Simulation summary

| compound | space group | case | theory | calculated Eg [eV] |
|---|---|---|---|---|
| TiCoPtGa | I-4m2 | (100) surface, 3.9 Å film | PBEsol | 0.00 |